DFT results

cubic wolfram (space group Im-3m, cubic), vacancy-assisted Ir migration, W-site substitutional–vacancy pair, vacancy also on the W site
functional: RPBE on r2SCAN geometries
remark: not checked against measurements
migration energy for three-dimensional diffusion: 1.61 eV
energy of the highest solute–vacancy exchange transition state above the lowest-energy solute–vacancy pair: 1.13 eV
vacancy–solute binding energy, positive for attraction: 0.70 eV

trigonal divanadium nitride (space group P-31m, trigonal), diffusion of interstitial Os
functional: RPBE on r2SCAN geometries
remark: not checked against measurements
migration energy in the (001) plane: 2.25 eV
migration energy for three-dimensional diffusion: 2.93 eV
transition-state solution energy of Os, highest saddle, vs. elemental bulk Os: 7.45 eV

hexagonal Ta5N6 (tantalum nitride) (space group P6_3/mcm, hexagonal), diffusion of interstitial Hf
functional: optB86b-vdW on r2SCAN geometries
remark: not checked against measurements; a lower path may be missing; may be a little too low, as the path may rely on the cell's periodic images
migration energy in the (001) plane: 5.34 eV
upper bound on the migration barrier for three-dimensional diffusion: 6.72 eV
transition-state solution energy of Hf, highest saddle, vs. elemental bulk Hf: 4.95 eV
Em for the direct interstitial mechanism, solute never residing on a host site: 14.97 eV

fluorite calcium difluoride, diffusion of interstitial Br, path: the lowest for long-range travel, charge +1
functional: HSE06
remark: not checked against measurements
barrier height for migration: 1.17 eV
migration volume (positive if pressure raises the barrier): -2.7 Å3
strain derivative of the migration barrier for biaxial strain in the (001) plane (tensile positive), minimum over orientations: 19 meV/%
dE_m/dε for in-plane biaxial strain, (001) plane (ε > 0 in tension, max. over orientations): 24 meV/%
minimum strain derivative of the migration barrier over orientations, uniaxial stress along [110] (tensile strain positive): -27 meV/%
(∂Em/∂ε)_max over orientations, uniaxial stress along [110], tension positive: 40 meV/%

trigonal ditantalum carbide (space group P-3m1, trigonal), diffusion of interstitial Re
functional: PBEsol on r2SCAN geometries
remark: not checked against measurements
migration energy in the (001) plane: 2.82 eV
upper bound on the migration barrier for three-dimensional diffusion: 3.54 eV
transition-state solution energy of Re, highest saddle, vs. elemental bulk Re: 9.94 eV

diffusion of the pair of substitutional Sb and a vacancy on Si sites along the (114)[1-10] symmetric tilt grain boundary in C11b WSi2
functional: r²SCAN
remark: not checked against measurements
[1-10] migration barrier: 2.98 eV
[22-1] migration barrier: 3.78 eV
excess migration barrier over bulk for the easiest direction: 1.92 eV
migration barrier in the easiest direction minus the bulk's, plus the segregation energy: -0.94 eV

diffusion of the substitutional S–V_Al complex along the [1-10]-axis Σ3 (112) symmetric tilt grain boundary of RhAl (CsCl type)
functional: PBEsol
remark: not checked against measurements
[1-10] migration barrier: 2.75 eV
[11-1] migration barrier: 3.04 eV
excess migration barrier over bulk for the easiest direction: 0.63 eV
migration barrier in the easiest direction minus the bulk's, plus the segregation energy: -0.37 eV

TiSi2 (space group Fddd), Cr migration by the interstitial mechanism, axes a < b < c
functional: PBEsol on r2SCAN geometries
remark: not checked against measurements; a lower path may be missing
migration barrier Em (∥ [1-10]): 0.61 eV
migration energy for three-dimensional diffusion: 0.70 eV
transition-state solution energy of Cr, highest saddle, vs. elemental bulk Cr: 3.43 eV

wurtzite BeO (space group P63mc), F migration by the interstitial mechanism, path: the lowest for long-range travel, charge +1
functional: r²SCAN
remark: not checked against measurements
barrier height for migration: 2.22 eV

orthorhombic titanium monosilicide (space group Pnma, orthorhombic), diffusion of interstitial Nb, lattice constants b < c < a
functional: r²SCAN
remark: not checked against measurements; a lower path may be missing
migration energy in the (100) plane: 1.59 eV
migration energy for three-dimensional diffusion: 1.63 eV
transition-state solution energy of Nb, highest saddle, vs. elemental bulk Nb: 6.90 eV
Em for the direct interstitial mechanism, solute never residing on a host site: 0.84 eV

tetragonal iridium(IV) oxide (space group P4_2/mnm, tetragonal), vacancy-assisted Be migration, Ir-site substitutional–vacancy pair, vacancy also on the Ir site
functional: RPBE on r2SCAN geometries
remark: not checked against measurements; a structure wasn't relaxed in its final electronic state; a lower path may be missing; activation energies built on it missed their lab check
migration barrier Em (∥ [1-10]): 3.22 eV
upper bound on the migration barrier for three-dimensional diffusion: 3.56 eV
energy of the highest solute–vacancy exchange transition state above the lowest-energy solute–vacancy pair: 3.22 eV

cubic hafnium(IV) carbide (space group Fm-3m, cubic), vacancy-assisted Ag migration, Hf-site substitutional–vacancy pair, vacancy also on the Hf site
functional: HSE06 on r2SCAN geometries
remark: not checked against measurements; an upper bound; a lower path may be missing; a hybrid on so coarse a k-mesh is unreliable in a metal; activation energies built on it missed their lab check
migration energy for three-dimensional diffusion: 7.28 eV

hexagonal molybdenum monophosphide (space group P-6m2, hexagonal), diffusion of interstitial Os
functional: optB86b-vdW on r2SCAN geometries
remark: not checked against measurements
migration energy in the (001) plane: 1.31 eV
migration energy for three-dimensional diffusion: 1.65 eV
transition-state solution energy of Os, highest saddle, vs. elemental bulk Os: 7.92 eV

C-type yttrium sesquioxide, migration of the Ca_Y–V_Y pair, path: the lowest for long-range travel, charge -4
functional: r²SCAN
remark: the pair may not be bound; not checked against measurements
barrier height for migration: 2.62 eV

cuprite red copper oxide, diffusion of interstitial P, path: the lowest for long-range travel, charge +1
functional: r²SCAN
remark: not checked against measurements
barrier height for migration: 1.44 eV

tetragonal dititanium nitride (space group P4_2/mnm, tetragonal), vacancy-assisted Zn migration, Ti-site substitutional–vacancy pair, vacancy also on the Ti site
functional: r²SCAN
remark: not checked against measurements; activation energies built on it missed their lab check
migration barrier Em (∥ [001]): 2.25 eV
upper bound on the migration barrier for three-dimensional diffusion: 2.27 eV

cubic gold dialuminide (space group Fm-3m, cubic), vacancy-assisted Sn migration, Al-site substitutional–vacancy pair, vacancy also on the Al site
functional: r²SCAN
remark: not checked against measurements; activation energies built on it missed their lab check
migration energy for three-dimensional diffusion: 1.13 eV
energy of the highest solute–vacancy exchange transition state above the lowest-energy solute–vacancy pair: 1.11 eV

hexagonal tungsten monocarbide (space group P-6m2, hexagonal), vacancy-assisted Os migration, W-site substitutional–vacancy pair, vacancy also on the W site
functional: r²SCAN
remark: not checked against measurements; activation energies built on it missed their lab check
migration barrier Em (∥ [001]): 4.34 eV
upper bound on the migration barrier for three-dimensional diffusion: 4.77 eV
energy of the highest solute–vacancy exchange transition state above the lowest-energy solute–vacancy pair: 3.11 eV

indium monophosphide, diffusion of interstitial Cl, path: the lowest for long-range travel, charge -1
functional: PBEsol
barrier height for migration: 0.85 eV

diffusion of the interstitial C along the Σ11 (113)[1-10] symmetric tilt grain boundary in L12 Al3Sc
functional: r²SCAN
remark: not checked against measurements
[1-10] migration barrier: 1.02 eV
[33-2] migration barrier: 1.81 eV
excess migration barrier over bulk for the easiest direction: -0.96 eV
migration barrier in the easiest direction minus the bulk's, plus the segregation energy: -1.39 eV

tetragonal TiTaN2 (titanium tantalum nitride) (space group I4_1/amd, tetragonal), vacancy-assisted Bi migration, atomically ordered alloy, impurity substituting for nitrogen and paired with a vacant nitrogen site
functional: r²SCAN
remark: not checked against measurements; activation energies built on it missed their lab check
migration barrier Em (∥ [010]): 2.85 eV
upper bound on the migration barrier for three-dimensional diffusion: 2.88 eV
energy of the highest solute–vacancy exchange transition state above the lowest-energy solute–vacancy pair: 1.37 eV

hexagonal vanadium aluminium carbide (space group P6_3/mmc, hexagonal), diffusion of interstitial Fe
functional: PBEsol on r2SCAN geometries
remark: not checked against measurements
migration energy in the (001) plane: 0.27 eV
upper bound on the migration barrier for three-dimensional diffusion: 4.35 eV
transition-state solution energy of Fe, highest saddle, vs. elemental bulk Fe: 3.18 eV

O vacancy diffusing along the (100) twin boundary of m-HfO2, charge state q = 0
functional: PBEsol
remark: the same calculation in r2SCAN missed its lab check; not relaxed in its magnetic state
[001] migration barrier: 1.63 eV
excess migration barrier over bulk for the easiest direction: -0.15 eV
migration barrier in the easiest direction minus the bulk's, plus the segregation energy: -0.13 eV

magnesium monoxide, migration of the N_O–V_O pair, path: the lowest for long-range travel, charge -1
functional: PBEsol
remark: not checked against measurements
barrier height for migration: 4.64 eV